DFT results

DFT (r2SCAN) run on NbAg (space group P4/nmm), (102) surface finished: surface energy σ = 1.65 J/m²
r2SCAN+rVV10 run on Cs2HfTe3 (space group Cmcm), (110) surface (remark: perhaps lowered by a distortion) finished: surface energy σ = 0.27 J/m²
DFT (r2SCAN) run on RbK2Pt8 (space group P63/mmc), (0001) surface, alternative slab cut finished: surface energy σ = 0.97 J/m²
r2SCAN+rVV10 run on Ga5SbAs4 (space group P21), (10-1) surface finished: surface energy σ = 0.72 J/m²
DFT (r2SCAN) run on PbB2O4 (space group Ama2), (011) surface finished: surface energy σ = 0.49 J/m²
DFT (r2SCAN) run on ZrMnAl (space group Imma), (101) surface finished: surface energy σ = 1.78 J/m²
DFT (r2SCAN) run on CuNb29N50 (space group Amm2), (010) surface finished: surface energy σ = 0.81 J/m²
r2SCAN+rVV10 run on AsS2 (space group P21), (10-1) surface finished: surface energy σ = 0.21 J/m²
r2SCAN+rVV10 run on Ba3UO6 (space group R-3), (12-32) surface finished: surface energy σ = 0.90 J/m²
DFT (r2SCAN) run on rutile niobium(IV) oxide (space group P42/mnm), (100) surface finished: surface energy σ = 1.18 J/m²
r2SCAN+rVV10 run on half-Heusler LiMgSb, (331) surface finished: surface energy σ = 0.65 J/m²
DFT (r2SCAN) run on YAlS3 (space group Pnma), (101) surface finished: surface energy σ = 0.70 J/m²